Compound	Space group	System	Theory	Remark	CBM depth below vacuum [eV]
AgInSeTe (010)	Cc	slab thickness = 4.4 Å	HSE06	-	3.68
GeInTe₃	P3̄1m	2D sheet, 1 monolayer	HSE12	-	4.05
plumboselite (O₅Pb₃Se)	-	2D sheet, 1 monolayer	LDA	-	2.67
fergusonite LaNbO₄ (110)	-	slab thickness = 9.8 Å	PBEsol	-	1.42
AsCdInS (112̄0)	R3m	slab thickness = 8.5 Å	HISS	-	3.79
CuMoO₄-III (100)	P1̄	slab thickness = 13.9 Å	r2SCAN	not the ground state	5.02
BeHgZnTe3	Imm2	(010) surface, 6.4 Å film	HSE06	-	3.61
SbSe₃Si	-	neutral Se_Si defect in a sheet, 30-atom supercell	r2SCAN	doubtful	4.53
Hf₂Se₆Ti	-	2D sheet	HSE06	-	5.01
Na₂PdSe₂ (100)	Cmc2₁	slab thickness = 3.7 Å	r2SCAN	-	2.82
Sn₂SrTe₃ (100)	Immm	slab thickness = 9.1 Å	BLYP	-	2.92
HfSSe₃Ti	Pm	2D sheet, 2-layer slab	r2SCAN	-	5.50
FrNa₂S₄Sb (100)	I4̄2m	slab thickness = 7.3 Å	HISS	-	2.92
CsPdRbSe₂ (010)	Imm2	slab thickness = 19.0 Å	LDA	-	3.77
Cs₄O₄Ru (010)	C2/m	slab thickness = 13.2 Å	PBEsol	-	2.74
I₂S₂Ti	C2/m	2D sheet, 2-layer slab	r²SCAN+D3(BJ)	-	5.08